Simulation summary

| compound | case | functional | remark | segregation energy relative to a substitutional site in bulk Mo (negative = favorable segregation) [eV] |
|---|---|---|---|---|
| In at the bcc Mo Σ17 (530)[001] symmetric tilt grain boundary | substituting for Mo 0.5 Å from the boundary plane, one solute atom per 0.87 nm² | DFT (r2SCAN) | this method missed its lab check | -0.32 |